Calculated properties

1. Cs12Rb3Au4 in Im-3m: r²SCAN shear modulus 2 GPa, modulus of elasticity in tension 4 GPa
2. Ti3GeO8 in No. 65: r2SCAN+U+rVV10 shear modulus 126 GPa, modulus of elasticity in tension 321 GPa